Co₂Fe₅Mn (I4/mmm), neutral interstitial boron atom, 32-atom cell, chemical potentials of the pure elements by PET-OMat-S (machine-learned potential) => defect formation enthalpy ΔH_f 1.07 eV
Sr₄Te₃ (R3̄m), neutral tellurium vacancy (site 2 of 2), calculated in a cell of 28 atoms by DFT (r2SCAN) => average outward relaxation of the first-neighbor shell around the defect -0.069 Å, largest displacement magnitude among host-lattice atoms 0.101 Å
Sn₃Au₃Sr (Pmmn) by SevenNet-0 (machine-learned potential) (remark: doubtful: it relaxed to a cell whose proportions differ from the given one's by over 8%) => compression modulus 56 GPa
ZnV₄C₂S (P6̄m2), neutral carbon antisite on the sulfur site, calculated in a cell of 32 atoms by r2SCAN+rVV10 => electronic DOS in a window of about ±0.4 eV centered on the Fermi energy 0.514 states/eV per atom
BiCu₂YO₂Se₂ (P4mm), titanium-on-yttrium substitution, 1-in-4 replacement by hybrid DFT (HSE06) (remark: doubtful: it includes the strain energy of another functional's geometry) => ΔE_sub 2.48 eV
AgSr₂, (101)-oriented slab, ~10 Å thick, outermost Sr replaced by La by DFT (PBEsol) => electronic DOS in a window of about ±0.2 eV centered on the Fermi energy 1.238 states/eV per atom
Sc6AlN7 (I4/mmm) by r2SCAN+D3(BJ)-ATM => calculated max. energy gap near E_F 0.364 eV, calculated energy separation between the highest filled and lowest empty states 0.364 eV
ordered Hf₀.₇₅Zr₀.₂₅Sb₀.₅As₀.₅ (P3m1), neutral hafnium vacancy (site 3 of 3), calculated in a cell of 32 atoms by hybrid DFT (HSE06) => electronic DOS in a window of about ±0.4 eV centered on the Fermi energy 0.346 states/eV per atom
Sn₉La₂Mg (P4/mmm), neutral tin vacancy (site 3 of 4), 24-atom cell, chemical potentials of the pure elements by DFT (r2SCAN) (remark: doubtful) => defect formation enthalpy ΔH_f 0.88 eV
Pd₂YSi(101̄0) surface (P6₃/mmc), slab thickness = 14.7 Å by hybrid DFT (HSE06) => work function φ 3.50 eV
Cu₂AuLa(112̄0) surface (R3m), slab thickness = 6.4 Å by MACE-MPA-0 (machine-learned potential) => surface energy σ 0.91 J m⁻²
Co₂Ru₃Mo₂ (P3m1), tungsten-on-molybdenum substitution (site 2 of 4), dopant: W, 25% by DFT (PBEsol) => unit-cell parameter a 2.691 Å, lattice parameter c 29.49 Å, avg. dopant–NN distance (12 neighbors) 2.746 Å, relative change in volume per atom 0.335 %